DFT results

CCHCHCCHC on the (0001) surface of ruthenium by r²SCAN+rVV10//rev-vdW-DF2 (remark: the same calculation in rev-vdW-DF2 missed its lab check) -> formation energy (against CH4(g) and H2(g)) 5.91 eV
hydroxylated α-Al2O3(0001), with 15.3 bridging OH per nm², S atom (in C2H5S; bonded to C, and to Al of the surface; accepting 2 H bonds from O) of the adsorbed product of the step OH* + EtSH → SEt* + H2O, coverage 0.73 per nm² by r²SCAN+rVV10 (remark: the product may have lower forms) -> bond length S-C 1.83 Å, bond length S-Al (to the surface) 2.54 Å, shortest hydrogen-bond length from H to its acceptor (accepted from O) 2.15 Å, height above the adsorbate-free surface's top heavy atom 1.2 Å
boron nitride (space group F-43m), C replacing B, lowest-energy configuration for each charge state by HSE06 (remark: not checked against measurements) -> lowest principal value of the elastic dipole (positive if it expands the crystal) (charge -1, Fermi level at the valence band top) -0.6 eV, middle principal value of the elastic dipole (positive if it expands the crystal) (charge -1, Fermi level at the valence band top) 6.5 eV, highest principal value of the elastic dipole (positive if it expands the crystal) (charge -1, Fermi level at the valence band top) 20.2 eV
H interstitial near the amorphous HfO2/amorphous In2O3 interface, 3.0 Å inside a-HfO2 from interface 2, coordinated by 1 O (q = +1) or 3 Hf (q = -1), EF = EV of a-In2O3, H2 molecule reference by r2SCAN (remark: one site in one model; not checked against measurements) -> formation energy (charge +1) -1.97 eV
a-InGaZnO (In:Ga:Zn = 2:2:1), O atom (bonded to 1 In and 2 Ga at 1.88 to 2.13 Å), quenched sample no. 1, free of defects by r2SCAN (remark: such values missed their lab check; a learned potential made the glass) -> quadrupole coupling C_Q of ¹⁷O 5.13 MHz, field-gradient asymmetry η 0.28
β-Ga2O3 (space group C2/m), As on O's site, charge +2, spin 1/2, on the O site with 3 Ga at a mean 1.91 Å, about C1 symmetry, nucleus: Ga with 3 O at 1.80 to 1.84 Å and 1 As at 2.31 Å, 2.31 Å from the atom with the most spin by PBEsol on HSE06 geometries (remark: this charge is never the stable one) -> quadrupole coupling eQVzz/h of ⁶⁹Ga 20.5 MHz, net spin on the atom (in its Voronoi cell) 0.008 electrons
the reaction cyclo[CH(O)CHCH2CHCHCH]* → cyclo[CH(O)CHCHCHCHCH]* + H* on Ir(111) by optB88-vdW//rev-vdW-DF2 (remark: the same calculation in rev-vdW-DF2 missed its lab check) -> activation barrier from the adsorbed reactant 0.73 eV
Si(001)-(2×1):H surface (termination intact outside the sites involved), band of the bend of SiH bonded to Cl and two Si (the higher in wavenumber of 2 such; one mode per cell) at the reacting site before the step Cl* + H* → HCl(g) (with both atoms from the first of two neighbouring top atoms that aren't dimerised (SiH-Cl and GeH-H); each site atom also has an outer H), 2.4 nm² supercell by rev-vdW-DF2 -> harmonic wavenumber 737 cm-1
amorphous HfO2 with 6.7 OH per nm², full inhibitor layer of aniline (bound by aniline + OH* → C6H6N* + H2O), 1.19 nm² cell, 4.2 molecules per nm² by r²SCAN+rVV10 (remark: one patch of a glass that a learned potential made; the full layer is unfavourable at 200 °C and 100 Pa) -> highest occupied level of the slab (relative to vacuum) -4.64 eV, lowest unoccupied level of the slab (relative to vacuum) -1.80 eV
amorphous In-Zn mixed oxide with a molar In-to-Zn ratio of 1:1, 13 O atoms (those within 4 Å of the defect) at interstitial H (charge -1; as H on metal; nearest metals In at 1.8 Å, Zn at 1.9 Å, In at 2.5 Å, In at 2.8 Å and Zn at 2.8 Å) by r2SCAN (remark: not checked against measurements; a learned potential made the glass; usually not the lowest form at this charge; without the cell's charged background, about 0.2 eV higher per unit of positive charge) -> mean initial-state O 1s binding-energy shift (relative to the same atoms without the defect) -0.09 eV
an isolated pair of neutral F and La atoms, lowest electronic state found, classical scattering by the repulsive part of the potential, F striking La at rest, by laboratory energy by scalar-relativistic r²SCAN (remark: not checked against measurements; the basis may hold a barely bound electron too tightly) -> nuclear stopping cross section (at 3410 eV) 335 eV Å²
IGZO (space group P2/m), Ga interstitial, ordered-cation model, N↑ − N↓ equivalent to 1 μB at q = +2 and 0 μB at q = +1, q = +2 not in its lowest-energy configuration but a metastable one by HSE06 (remark: one charge is never the lowest (negative U); the same atoms are lower as another defect) -> mass-weighted displacement ΔQ between the charge states (+2/+1) 1.62 amu^½ Å, largest displacement of an atom between the charge states (+2/+1) 0.11 Å